DFT results

We ran PBEsol on Fe5PtNi4 (P4/mmm) and found that its heat of formation is -0.1 eV per atom.
When Au at the Be position in trigonal beryllium dibromide (BeBr₂) (No. 152) (1 in 9) is calculated with MACE-MPA-0+D3(BJ) (machine-learned potential), the ΔE_sub is 3.0 eV.
We ran r2SCAN on a neutral H interstitial in WGe2 (I4/mmm) (48-atom cell, W-rich) and found that its formation energy E_f is 1.3 eV.
When a (112̄0)-oriented surface of hexagonal SrLaGe₄ (No. 191) (6.6 Å film) is calculated with LDA, the mean nearest-neighbour distance is 2.753 angstrom, the film thickness (nucleus to nucleus) is 4.439 angstrom and the min. internuclear distance is 2.503 angstrom.
When the (11-20) surface of Cd2PI (R3m) (6.5 Å film) is calculated with PBE (remark: doubtful: it includes the strain energy of another functional's geometry), the surface energy per unit area is 0.2 J m-2.
We ran r²SCAN+rVV10 on a (010)-oriented surface of orthorhombic Ni₂GeSi (No. 26) (5.6 Å film) and found that its density of states at the Fermi level is 0.647 states/eV per atom.
We ran HSE06 on a (100)-oriented surface of rutile titanium(IV) oxide (13.9 Å film) and found that its EA is 4.9 eV. Experiment gives TiO2 (rutile, P42/mnm) an electron affinity of 3.9 eV (approximate).
When a neutral Fe vacancy in B2 CoFe (Pm-3m) (32-atom cell, Co-rich) is calculated with PBE, the formation energy E_f is 1.6 eV.
When Au8Pb3Ge (P-4m2) is calculated with r2SCAN, the mean atomic volume is 21 A^3/atom.
We ran PBE+D3(BJ) on a 2D form of rhombohedral dibismuth tritelluride (Bi₂Te₃) (No. 166) (2 layers) and found that its mean nearest-neighbour distance is 3.098 angstrom, its thickness t measured between outermost atomic centres is 17.72 angstrom and its avg. interlayer spacing is 10.17 angstrom.
We ran GFN1-xTB (tight binding) on a neutral Ge-on-Si antisite defect (site 2 of 4) in trigonal Ge₂Si (No. 156) (36-atom cell) and found that its calculated widest band gap in the vicinity of the Fermi level is 0.242 eV and its calculated electronic gap between occupied and empty levels is 0.242 eV.
We ran PET-OMAD-S (machine-learned potential) on orthorhombic AlGaH₆ (No. 74) and found that its mean atomic volume is 12 A^3/atom.
When a neutral W vacancy in WMoO6 (P4mm) (32-atom cell, from the pure elements) is calculated with PBE (remark: doubtful), the formation energy E_f is 17.9 eV.
We ran vdW-DF-C09 on a (110)-oriented surface of C54-titanium disilicide (8.2 Å film) (remark: doubtful: it includes the strain energy of another functional's geometry) and found that its surface energy per unit area is 2.7 J m-2.
When a (001)-oriented surface of tetragonal lanthanum orthoniobate (LaNbO₄) (No. 88) (5.7 Å film) is calculated with SevenNet-0 (machine-learned potential), the surface energy per unit area is 0.6 J m-2.
We ran PBEsol on a (001)-oriented surface of rock-salt zirconium(III) nitride (15.9 Å film) and found that its electron work function is 2.4 eV. Measurements on ZrN (Fm-3m) find a work function of 3.9 eV.
We ran SevenNet-l3i5 (machine-learned potential) on a (100)-oriented surface of orthorhombic PdNiGeSi (No. 31) (6.9 Å film) and found that its surface energy per unit area is 1.2 J m-2.
We ran PBE on a neutral H vacancy in a sheet of H2P2ZrO6 (33-atom cell) (remark: doubtful) and found that its VBM depth below vacuum is 5.6 eV.
We ran PBE on a (010)-oriented surface of orthorhombic tantalum(V) oxide (Ta₂O₅) (No. 59) (6.5 Å film) and found that its surface energy per unit area is 0.7 J m-2.
We ran PBEsol on monoclinic Hf₂Si₃GeN₈ (No. 8) and found that its mean atomic volume is 10 A^3/atom.
We ran LDA on a 2D form of rhombohedral BiSbTe₃ (No. 160) (3 layers) (remark: doubtful) and found that its VBM depth below vacuum is 5.1 eV.
We ran PBE on a (010)-oriented surface of monoclinic Sb₂SeTe₂ (No. 8) (4.2 Å film) and found that its EA is 3.5 eV.
When a neutral S vacancy (3-fold site) in hexagonal La₄MgOS₆ (No. 186) (24-atom cell, from the pure elements) is calculated with rev-vdW-DF2 (remark: doubtful: it includes the strain energy of another functional's geometry), the formation energy E_f is 4.5 eV.
When In at the Si position in rhombohedral Ge₃Si₃N₈ (No. 166) (1 in 6) is calculated with PBEsol, the ΔE_sub is 6.1 eV.